{"compound": "CuSrP", "space_group": "P63/mmc", "method": "SevenNet-l3i5 (machine-learned potential)", "volume [Å^3/atom]": 21}
{"compound": "Nb2HfN3", "space_group": "I4/mmm", "system": "+1.5% biaxial strain in the (110) plane", "method": "PBEsol", "volume [Å^3/atom]": 11}
{"compound": "L10 CuNi", "method": "PET-OMat-S (machine-learned potential)", "volume [Å^3/atom]": 11}
{"compound": "cubic perovskite BiKO3", "method": "PET-OMat-S (machine-learned potential)", "volume [Å^3/atom]": 16}
{"compound": "HfMgO3", "space_group": "R-3", "method": "PBE", "volume [Å^3/atom]": 12}
{"compound": "ordered HgSe0.5Te0.5", "space_group": "R3m", "method": "PBEsol", "volume [Å^3/atom]": 32}
{"compound": "Al5Ti3", "space_group": "Pmmm", "system": "+3% biaxial strain in the (001) plane", "method": "PBE", "volume [Å^3/atom]": 17}
{"compound": "InB3N4", "space_group": "Imm2", "system": "at 3 GPa", "method": "rev-vdW-DF2", "volume [Å^3/atom]": 10}